DFT results

V₅TlS₈ (Cm) was studied in r2SCAN and HSE06 (remark: signs depend on the cell's orientation), where its e11 equals 0.16 C/m², its e12 equals 0.12 C/m², its e13 equals -0.12 C/m², its e15 equals -0.03 C/m², its e24 equals -0.17 C/m² and its e26 equals 0.19 C/m².
AgIn4AlSe8 (P-42m) was studied in r2SCAN+rVV10 and r2SCAN (remark: signs depend on the cell's orientation), where its e14 equals -0.22 C/m² and its e36 equals -0.31 C/m².
Within r2SCAN+rVV10 and r2SCAN, Al₂CuAgTe₄ (I4̄2m) (remark: signs depend on the cell's orientation) is found to have an e14 of 0.02 C/m² and an e36 of -0.01 C/m².
C₁₀H₁₀LiNO₃ (C2) was studied in r2SCAN+rVV10 and r2SCAN (remark: signs depend on the cell's orientation), where its e14 equals -0.01 C/m², its e16 equals -0.03 C/m², its e21 equals 0.01 C/m², its e22 equals 0.14 C/m², its e23 equals 0.02 C/m² and its e25 equals -0.08 C/m².
half-Heusler NiZrGe was studied in r2SCAN meta-GGA (remark: signs depend on the cell's orientation), where its e14 equals 0.49 C/m².
Within r2SCAN meta-GGA, SnNa₄O₃ (Cc) (remark: signs depend on the cell's orientation) is found to have an e31 of 0.04 C/m², an e32 of -0.01 C/m², an e33 of 0.11 C/m² and an e35 of -0.25 C/m².
Al₄Gd₄O₁₁ (Pm) was studied in r2SCAN and PBEsol (remark: signs depend on the cell's orientation), where its e31 equals -0.17 C/m², its e32 equals 0.00 C/m², its e33 equals 0.02 C/m² and its e35 equals -0.05 C/m².
Within r2SCAN+U and HSE06, TiV2O6 (Cm) (remark: signs depend on the cell's orientation) is found to have an e31 of -0.55 C/m², an e32 of -0.61 C/m², an e33 of -1.82 C/m² and an e35 of -0.48 C/m².
Within r2SCAN meta-GGA, ordered Ga₀.₇₅Al₀.₂₅N (Pm) (remark: signs depend on the cell's orientation) is found to have an e11 of 0.89 C/m², an e12 of -0.47 C/m², an e13 of -0.45 C/m², an e15 of 0.00 C/m², an e24 of 0.04 C/m² and an e26 of -0.30 C/m².
Within r2SCAN+rVV10 and r2SCAN, AlAgSiSe₄ (I4̄) (remark: signs depend on the cell's orientation) is found to have an e14 of -0.16 C/m², an e15 of -0.12 C/m², an e31 of 0.04 C/m² and an e36 of -0.16 C/m².
Within r2SCAN meta-GGA, SrCa3Hf4O12 (Pm) (remark: signs depend on the cell's orientation) is found to have an e31 of 0.03 C/m², an e32 of 0.07 C/m², an e33 of 0.04 C/m² and an e35 of -0.19 C/m².
GaAgSeS (Cc) was studied in r2SCAN meta-GGA (remark: signs depend on the cell's orientation), where its e11 equals -0.07 C/m², its e12 equals 0.01 C/m², its e13 equals -0.01 C/m², its e15 equals -0.27 C/m², its e24 equals 0.32 C/m² and its e26 equals 0.07 C/m².